DFT results

Pt2AgCu4 in R3m / r2SCAN / calculated bandgap energy: 0.00 eV
Co2Pt in I4/mmm, (110) surface, 3.7 Å film / HISS / vacuum work function: 4.83 eV